## orthorhombic calcium zirconate (Pnma)
DFT-HSE06 results
formation energy: -3.4 eV per atom
experiment: formation enthalpy = -1766.9 kJ/mol (298 K)